Simulation summary

Within optB88-vdW//rev-vdW-DF2, the reaction CH2CO* → CH2C* + O* on Rh(111) (remark: the same calculation in rev-vdW-DF2 missed its lab check) is found to have an Ea from the adsorbed reactant of 1.34 eV and a transition-state energy referenced to the vapor-phase reactant of -0.37 eV. Within optB88-vdW//rev-vdW-DF2, *CNH2 → *CNH + *H over Mo(111) (remark: the same calculation in rev-vdW-DF2 missed its lab check) is found to have an Ea from the adsorbed reactant of 0.93 eV. the reaction cyclo[C(CH2)CHCHCHCH]* → cyclo[C(CH)CHCHCHCH]* + H* on Ir(211) was studied in r2SCAN+rVV10//rev-vdW-DF2 (remark: the same calculation in rev-vdW-DF2 missed its lab check), where its Ea from the adsorbed reactant equals 0.83 eV and its transition-state energy referenced to the vapor-phase reactant equals -3.76 eV. the reaction CH3CHCH* → CH3CCH* + H* on Al-terminated RuAl(100) was studied in r2SCAN+rVV10//rev-vdW-DF2 (remark: the same calculation in rev-vdW-DF2 missed its lab check), where its Ea from the adsorbed reactant equals 1.11 eV. Within r2SCAN+rVV10//rev-vdW-DF2, the reaction Ru(dmpd)2* → Ru(CH3C(CH)CHC(CH2)CH3)(dmpd)* + H* on Ru(0001) precovered with 10.1 H per nm² (1.59 nm² cell, dmpd: 2,4-dimethylpentadienyl) (remark: the same calculation in rev-vdW-DF2 missed its lab check on clean surfaces' barriers; the barrier may be too high, as the path starts above the reactants' lowest state; the search may have missed a lower arrangement of the layer; only an estimate, as no saddle converged) is found to have an Ea from the adsorbed reactant of 0.41 eV. Within rev-vdW-DF2, the reaction SiCl* → Cl* + Si* on Si-terminated C49-TiSi2(021) (axes a < c < b) (remark: this method missed its lab check) is found to have an Ea from the adsorbed reactant of 0.71 eV. Within rev-vdW-DF2, oxygen transfer to the surface (CO2* → CO* + O*) on tetragonal MoSi2(112) with Si termination and an initial O adatom density of 12.1 nm⁻² (1.24 nm² surface supercell) (remark: this method missed its lab check on clean surfaces' barriers; the surface itself rearranges; the layer has a lower arrangement that the search missed; the barrier may be too high, as the path starts above the reactants' lowest state; the layer rearranges into a higher form than its reference, and a lower one may exist; may include a further rebuilding of the surface) is found to have an Ea from the adsorbed reactant of 1.10 eV.